bare 4H-SiC(11-20), surface Si atom (bonded to 4 C; 1.5 Å below the surface's top heavy atom; one of 8 alike) by r2SCAN+rVV10 => Si-C bond length (min) 1.84 angstrom, longest Si–C bond length 1.91 angstrom